Compound, System, Method, Remark, CBM depth below vacuum [eV]
NiO2, 2D sheet, WC, -, 6.89
ordered GeS0.25Se0.25Te0.5, 2D sheet, HSE06, doubtful, 3.63
InSbSeTe2, "2D sheet, in the unit cell of BiSbTe2Se", HSE06, doubtful, 5.01
O4WZn, "2D sheet, biaxially strained in plane by +1%", LDA, -, 4.55
HfO2, 2D sheet, PBEsol+SOC, -, 3.24
S2Zr, 2D sheet, PBE0@PBE, -, 4.50
CuInP2Se6, 2D sheet, HSE06, -, 4.12
SnS2, sheet, LAK, -, 4.41
AsBrV, 2D sheet, GGA-PBE, doubtful: the smearing may have much effect on the result, 3.90
PtS2, 2D sheet, GGA-PBE, -, 4.56
HfS5SeSn2, "2D sheet, biaxially strained in plane by -1.5%", SCAN, doubtful, 5.54
WSe2, sheet, GGA-PBE, -, 3.62